Calculated properties

* ZrGeTe₄(010) (Cmc2₁) on Cu₃VSe₄(110) (P4̄3m): r2SCAN+rVV10 with HSE06 band edges VBO (ZrGeTe₄ relative to Cu₃VSe₄) 0.452 eV, CBO (ZrGeTe₄ relative to Cu₃VSe₄) -0.607 eV
* GaAsSb (Sb content 50%)/Al₀.₃₁₂₅Ga₀.₆₈₇₅As₀.₇₅Sb₀.₂₅ (substrate: In₀.₅₆₂₅Ga₀.₄₃₇₅As(001)): HSE06 + SOC CBO (Al₀.₃₁₂₅Ga₀.₆₈₇₅As₀.₇₅Sb₀.₂₅ relative to GaAs₀.₅Sb₀.₅) 0.0714 eV, VBO (GaAs₀.₅Sb₀.₅ relative to Al₀.₃₁₂₅Ga₀.₆₈₇₅As₀.₇₅Sb₀.₂₅) 0.224 eV, calculated energy gap of GaAs₀.₅Sb₀.₅ 0.719 eV, calculated energy gap of Al₀.₃₁₂₅Ga₀.₆₈₇₅As₀.₇₅Sb₀.₂₅ 1.01 eV
* I4/mmm SrO2(001) on P2/c MgWO4(110): r2SCAN+rVV10 with HSE06 band edges VBO (SrO₂ relative to MgWO₄) 2.53 eV, CBO (SrO₂ relative to MgWO₄) 2.42 eV
* NiAl(111) (Pm3̄m)/ScAl₃C₃(0001) (P6₃/mmc): r2SCAN+rVV10 minimum atom–atom distance between film and substrate 1.92 angstrom, dipole-induced potential shift at the interface 2.38 eV
* NbB(010) (Cmcm)/Ni(110) (Fm3̄m), lattice match 2: r2SCAN+rVV10 ideal work of separation 4.66 J/m^2, minimum atom–atom distance between film and substrate 2.13 angstrom
* AlSb(111)A (F4̄3m) on Mg₄Nb₂O₉(0001) (P3̄c1), lattice match 2: r2SCAN+rVV10 with HSE06 band edges VBO (AlSb relative to Mg₄Nb₂O₉) 4.47 eV, CBO (AlSb relative to Mg₄Nb₂O₉) 0.775 eV
* BYF (BaY₂F₈) [#12]: r2SCAN ΔE_f -4.43 eV per atom
* RbCl(110) (Fm3̄m)/SnS₂(0001) (P3̄m1), lattice match 2: r2SCAN+rVV10 ideal work of separation 0.206 J/m^2, minimum atom–atom distance between film and substrate 3.48 angstrom, dipole-induced potential shift at the interface -0.228 eV
* P-3m1 Ta2C(0001) on Ima2 Ca2Al2O5(110): r2SCAN+rVV10 (remark: this method failed a lab check: work of separation) ideal work of separation 1.47 J/m^2
* Ni₃P(100) (I4̄)/CuPN₂(101) (I4̄2d): r2SCAN+rVV10 (remark: this method failed a lab check: work of separation) ideal work of separation 2.94 J/m^2
* MoO₂(101) (P4₂/mnm)/Ba₃P₂O₈(0001) (R3̄m): r2SCAN+rVV10 minimum atom–atom distance between film and substrate 2.11 angstrom, dipole-induced potential shift at the interface 3.41 eV
* ZnO/MgZnO (Mg content 6.25%) (substrate: ZnO(0001)): HSE06 + SOC CBO (Mg₀.₀₆₂₅Zn₀.₉₃₇₅O relative to ZnO) 0.0955 eV, calculated energy gap of ZnO 2.47 eV, calculated energy gap of Mg₀.₀₆₂₅Zn₀.₉₃₇₅O 2.61 eV
* Cu(110) (Fm3̄m)/Ta₃I₇(001) (Cmce): r2SCAN+rVV10 minimum atom–atom distance between film and substrate 2.52 angstrom, dipole-induced potential shift at the interface -0.315 eV
* GdSb(100) (Fm3̄m)/CoGa₃(001) (P4₂/mnm): r2SCAN+rVV10 ideal work of separation 1.88 J/m^2, minimum atom–atom distance between film and substrate 2.58 angstrom, contact potential difference (CPD) -0.573 eV
* BaSe(100) (Fm3̄m) on Li₂AgSb(100) (F4̄3m): r2SCAN+rVV10 with HSE06 band edges VBO (BaSe relative to Li₂AgSb) -3.00 eV, CBO (BaSe relative to Li₂AgSb) -0.995 eV
* TiN(001) on SrF2(111) (fluorite structure): r2SCAN+rVV10 with HSE06 band edges n-type Schottky barrier height 1.85 eV